Task: estimate the transition-state theory on optB88-vdW//r2SCAN+rVV10 result for the reaction [C6H12BO2]* + Hf(NMe2)4 → NMe2* + [C6H12BO2]Hf(NMe2)3* (Hf(NMe2)4 = tetrakis(dimethylamido)hafnium) at a full inhibitor layer of pinacolborane (bound by HBpin → BC6H12O2* + ½ H2; 2.7 per nm²) on clean W(110) (surface cell area 1.48 nm², p = 10 Pa) (remark: not checked against measurements; from a constrained structure, not a true saddle; with estimated vibrations).
Answer: log10 of the surface reaction rate constant relative to the adsorbed state, k in s⁻¹, T = 250 °C -38.1

Task: estimate the transition-state theory on HSE06-D3(BJ)//r2SCAN+rVV10 result for the reaction Hf(NMe2)4 → HfC8H24N4(H)* (in which the surface's O-H bond parts, with what it took from the surface in brackets; Hf(NMe2)4 = tetrakis(dimethylamido)hafnium) at a full inhibitor layer of FC6H4NH2 (bound by FC6H4NH2 + OH* → C6H5NF* + H2O; 3.3 per nm²) on amorphous HfO2 with 6.7 OH per nm² (1.19 nm² cell, gas at 10 Pa) (remark: not checked against measurements; one patch of a glass that a learned potential made; with estimated vibrations).
Answer: log10 of the surface reaction rate constant relative to the adsorbed state, k in s⁻¹, T = 250 °C 5.3

Task: estimate the transition-state theory on optB88-vdW//r2SCAN+rVV10 result for the reaction N-H* + Hf(MeCp)2Me(OMe) → N-Hf(MeCp)2(OMe)* + CH4 (Hf(MeCp)2Me(OMe) = methoxo(methyl)bis(methylcyclopentadienyl)hafnium) on α-cristobalite SiO2(101) with 4.9 NH2 per nm² (1.63 nm² cell, gas at 10 Pa) (remark: r2SCAN+rVV10 missed its lab check on sticking probabilities; the slab has a lower form; the surface is metastable, as it has a lower form; with estimated vibrations).
Answer: log10 of the surface reaction rate constant relative to the adsorbed state, k in s⁻¹, T = 250 °C -2.2

Task: estimate the transition-state theory on rev-vdW-DF2//r2SCAN+rVV10 result for the reaction Hf(NMe2)4 → C8H23HfN4* + H* (by C-H scission; Hf(NMe2)4 = tetrakis(dimethylamido)hafnium) at a full inhibitor layer of 3-hexyne (bound by hexyne → C6H9* + H*; 2.6 per nm²) on bare TiSi$_2$ (C54) (001) (surface cell area 1.57 nm², p = 10 Pa) (remark: not checked against measurements; the slab has a lower form; with estimated vibrations).
Answer: log10 of the surface reaction rate constant relative to the adsorbed state, k in s⁻¹, T = 250 °C -5.9 and decadic logarithm of the reaction probability per incident molecule at 250 °C -20.9

Q: What does transition-state theory on rev-vdW-DF2//r2SCAN+rVV10 give for the reaction HfI4 → HfI3* + I* at a full inhibitor layer of acetic acid (bound by AcOH → C2H3O2* + ½ H2; 6.7 per nm²), less one molecule per cell, on clean Cu(111) (surface cell area 1.48 nm², p = 10 Pa) (remark: not checked against measurements; from a constrained structure, not a true saddle; the inhibitors move aside, over an unknown barrier; the top may be a constrained point on the way into the layer; with estimated vibrations)?
A: The log10 of the surface reaction rate constant relative to the adsorbed state, k in s⁻¹, T = 250 °C is 5.3, the log10 of the rate constant of the reverse reaction in s⁻¹ at 250 °C is -12.0 and the decadic logarithm of the reaction probability per incident molecule at 250 °C is -8.0.

Q: What does transition-state theory on HSE06-D3(BJ)//r2SCAN+rVV10 give for the reaction Ru(tmm)(CO)3 → Ru(tmm)(CO)2* + CO (Ru(tmm)(CO)3 = tricarbonyl(trimethylenemethane)ruthenium) at a full inhibitor layer of (dimethylamino)trimethylsilane (bound by SiMe3(NMe2) + H* → SiC3H9* + C2H7N; 2.8 per nm²), less one molecule per cell, on hydroxyl-covered wurtzite ZnO(0001) (bridging OH coverage 5.6 nm⁻²) (surface cell area 1.44 nm², p = 10 Pa) (remark: not checked against measurements; from a constrained structure, not a true saddle; the polar slab has an unscreened field; with estimated vibrations)?
A: The log10 of the surface reaction rate constant relative to the adsorbed state, k in s⁻¹, T = 250 °C is -5.1.

Task: estimate the transition-state theory on HSE06-D3(BJ)//r2SCAN+rVV10 result for the reaction MoO2Cl2 → MoO2Cl* + Cl* at a full inhibitor layer of butylphosphonic acid (bound by BuPO3H2 → PC4H10O3* + H*; 2.8 per nm²) on Co native oxide surface model: wurtzite CoO(0001), 5.7 OH/nm², all bridging (surface cell area 1.40 nm², p = 10 Pa) (remark: not checked against measurements; with estimated vibrations).
Answer: log10 of the surface reaction rate constant relative to the adsorbed state, k in s⁻¹, T = 400 °C 3.7

Task: estimate the transition-state theory on optB88-vdW//r2SCAN+rVV10 result for the reaction [C4H9S]* + CoCp(CO)2 → [C4H9S]Co(C5H5)(CO)* + CO (CoCp(CO)2 = dicarbonyl(cyclopentadienyl)cobalt) at a full inhibitor layer of butanethiol (bound by BuSH → C4H9S* + ½ H2; 6.1 per nm²) on bare Co(0001) (1.47 nm² cell, gas at 10 Pa) (remark: not checked against measurements; from a constrained structure, not a true saddle; with estimated vibrations).
Answer: log10 of the surface reaction rate constant relative to the adsorbed state, k in s⁻¹, T = 250 °C -34.0

Task: estimate the transition-state theory on optB88-vdW//r2SCAN+rVV10 result for the reaction SiH3Cl → SiH3* + Cl* (opening one of the surface's Si-Ge bonds) on Si0.5Ge0.5(100)-(2×1), with one Cl on each dimer atom (1.22 nm² cell, gas at 10 Pa) (remark: r2SCAN+rVV10 missed its lab check on sticking probabilities; a lower path may exist; one random arrangement of the alloy; with estimated vibrations).
Answer: log10 of the surface reaction rate constant relative to the adsorbed state, k in s⁻¹, T = 250 °C -10.8

Q: What does transition-state theory on rev-vdW-DF2//r2SCAN+rVV10 give for the reaction Ru(tmm)(CO)3 → Ru(CO)3* + tmm* (Ru(tmm)(CO)3 = tricarbonyl(trimethylenemethane)ruthenium) on NiAl(110) (clean surface) (surface cell area 0.92 nm², p = 10 Pa) (remark: this method missed its lab check on sticking probabilities; a higher saddle may lie on the way; the adsorbed molecule has a nearly broken bond; the saddle covers only part of the step; the saddle may be that of another motion)?
A: The log10 of the surface reaction rate constant relative to the adsorbed state, k in s⁻¹, T = 250 °C is 9.6.

Q: What does transition-state theory on ωB97M-V//r2SCAN+rVV10 give for the reaction N-H* + Ru(EtCp)2 → N-Ru(EtCp)* + EtCpH (Ru(EtCp)2 = bis(ethylcyclopentadienyl)ruthenium) at a full inhibitor layer of 1,2-ethanedithiol (bound by ethanedithiol + NH2* → C2H5S2* + NH3; 3.4 per nm²), less one molecule per cell, on a-Si$_3$N$_4$ surface bearing 4.3 NH$_2$ groups and 4.3 NH groups per nm² (surface cell area 1.16 nm², p = 10 Pa) (remark: not checked against measurements; a lower path may exist; an unconfirmed saddle; its edge-sharing tetrahedra may be unusually reactive; one patch of a glass that a learned potential made; the reference layer relaxed to a lower form; the slab has a lower form; with estimated vibrations)?
A: The log10 of the surface reaction rate constant relative to the adsorbed state, k in s⁻¹, T = 250 °C is -17.0.

Task: estimate the transition-state theory on optB88-vdW//r2SCAN+rVV10 result for the reaction O-H* + MoF6 → O-MoF5* + HF at a full inhibitor layer of butylphosphonic acid (bound by BuPO3H2 + OH* → PC4H10O3* + H2O; 5.4 per nm²) on amorphous Al$_2$O$_3$ film surface with an areal OH density of 7.2/nm² (surface cell area 1.11 nm², p = 10 Pa) (remark: not checked against measurements; from a constrained structure, not a true saddle; one patch of a glass that a learned potential made; the reference layer relaxed to a lower form; the slab has a lower form; with estimated vibrations).
Answer: log10 of the surface reaction rate constant relative to the adsorbed state, k in s⁻¹, T = 400 °C -29.1

Task: estimate the transition-state theory on rev-vdW-DF2//r2SCAN+rVV10 result for the reaction Ru(EtCp)* + H2 → RuH(EtCp)* + H* (with that H on an atom that held the fragment) on amorphous WO3 with 4.1 OH per nm² (a model of tungsten's native oxide), carrying the product of O-H* + Ru(EtCp)(dmpd) → O-Ru(EtCp)* + Hdmpd (surface cell area 1.46 nm², p = 10 Pa) (remark: not checked against measurements; one patch of a glass that a learned potential made; the adsorbed and transition states count from slightly different forms of the surface; the precursor's own reaction is doubtful; the reference surface relaxed to a lower form).
Answer: log10 of the surface reaction rate constant relative to the adsorbed state, k in s⁻¹, T = 250 °C 1.9

Q: What does transition-state theory on optB88-vdW//r2SCAN+rVV10 give for the reaction O-H* + CoCp2 → O-Co(C5H5)* + CpH (CoCp2 = bis(cyclopentadienyl)cobalt) on amorphous RuO$_2$ film on Ru(0001) bearing 3.8 OH/nm² (model of the native oxide on Ru) (surface cell area 1.57 nm², p = 10 Pa) (remark: r2SCAN+rVV10 missed its lab check on sticking probabilities; crowded by its periodic images; its electronic state is in doubt; one patch of a glass that a learned potential made; the adsorbed molecule is an ion)?
A: The log10 of the surface reaction rate constant relative to the adsorbed state, k in s⁻¹, T = 250 °C is -4.8.

Q: What does transition-state theory on rev-vdW-DF2//r2SCAN+rVV10 give for the reaction O-[C3H9Si]* + MoO2Cl2 → O-MoO2Cl* + [C3H9Si]Cl at a full inhibitor layer of (dimethylamino)trimethylsilane (bound by SiMe3(NMe2) + H* → SiC3H9* + C2H7N; 2.3 per nm²) on hydroxylated rutile-type SnO$_2$(110) with 4.7 μ1-OH and 4.7 μ2-OH per nm² (surface cell area 1.29 nm², p = 10 Pa) (remark: not checked against measurements; an unconfirmed saddle; sensitive to the slab's thickness; with estimated vibrations)?
A: The log10 of the surface reaction rate constant relative to the adsorbed state, k in s⁻¹, T = 400 °C is -4.5.

Q: What does transition-state theory on optB88-vdW//r2SCAN+rVV10 give for the reaction MoO2Cl2 → MoO2Cl* + Cl* at a full inhibitor layer of trichloro(propyl)silane (bound by Si(nPr)Cl3 → SiC3H7* + 3 Cl*; 2.0 per nm²) on clean Mo(110) (surface cell area 1.54 nm², p = 10 Pa) (remark: not checked against measurements; from a constrained structure, not a true saddle; the inhibitors move aside, over an unknown barrier; the top may be a constrained point on the way into the layer; with estimated vibrations)?
A: The log10 of the surface reaction rate constant relative to the adsorbed state, k in s⁻¹, T = 400 °C is 11.3.